| Crystal | Space group | Case | Theory | Remark | Result |
|---|---|---|---|---|---|
| Ge2O3 | R-3, rhombohedral | two-dimensional structure, 2-layer | r2SCAN meta-GGA | - | calculated smallest direct gap 3.928 eV |
| CaY2O2 (100) surface | I4/mmm, tetragonal | 3.9 Å thin film | r2SCAN+D3(BJ) | doubtful | density of states within about 0.2 eV of the Fermi level 0.858 states/eV per atom |
| rock-salt CdS | Fm-3m | Ti substituting for Cd, 1 in 27 | r2SCAN+rVV10 | doubtful: the moment doesn't fit the electron count, so bands are partly filled on this k-mesh | net spin moment of the cell 1.25 μB; largest spin moment on one atom 1.054 μB |
| HfPd2Cu | I4/mmm, tetragonal | - | HSE06 hybrid DFT | - | density of states within about 0.2 eV of the Fermi level 0.312 states/eV per atom; mean Fermi velocity 6.511 10⁵ m/s |
| SmMoO4Cl | C2/m, monoclinic | N replacing O (site 1 of 3), dopant: N, 12.5% | DFT (PBEsol) | - | net spin moment of the cell 9 μB; largest spin moment on one atom 4.880 μB |
| NbCu2 (100) surface | I4/mmm, tetragonal | 8.1 Å thin film | DFT (PBEsol) | - | calculated band gap 0.00 eV |
| cubic perovskite BaNbO3 | - | Ge replacing Nb, dopant: Ge, 25% | r2SCAN meta-GGA | - | lattice constant a 4.056 Å; mean distance from the doped site to its 6 nearest neighbours 1.947 Å; change in volume per atom -3.216 % |
| InGa3P2As2 | Amm2, orthorhombic | neutral vacancy on the P sublattice (next to 4 Ga), 32-atom host supercell | r2SCAN meta-GGA | - | mean outward shift of the defect site's first shell of neighbours -0.031 Å; largest shift of a host atom 0.585 Å |